DFT results

formula; symmetry; theory; m_e*[010] [m₀]; electron effective mass along [100] [m₀]
GaTa2F11; Ibam; r²SCAN; 2.3; 3.0